Task: estimate the PBEsol+U result for BiY2FeO6 (R3, No. 146) (remark: not the ground state).
Answer: highest spin magnetic moment among all atomic sites 4.109 Bohr magnetons

Q: What does HSE give for Pt2CoAl3 (P4/mmm, No. 123)?
A: The calculated energy gap is 0.00 eV.

Task: estimate the r²SCAN result for Al3Sc2In2N7 (I4/mmm, No. 139).
Answer: electron band mass 0.35 m₀

Task: estimate the MACE-MPA-0 (machine-learned potential) result for W3FeS4 (P-1, No. 2).
Answer: volume per atom 16.6 Å3/atom

Q: What does revPBE0 give for C14H10P4 (P-1, No. 2)?
A: The calculated energy gap is 3.47 eV.

Q: What does PET-OMat-S (machine-learned potential) give for Hf3Al (Pm-3n, No. 223) (same cell size and shape as Nb3Al)?
A: The incompressibility is 187 GPa.

Task: estimate the MACE-MPA-0 (machine-learned potential) result for NaRuO3 (R-3c) (remark: not the ground state).
Answer: volume per atom 11.2 Å3/atom

Task: estimate the r²SCAN result for Cu4Co8Sn3Si (R-3m, No. 166) (at a pressure of 4 GPa) (remark: doubtful).
Answer: volume per atom 12.1 Å3/atom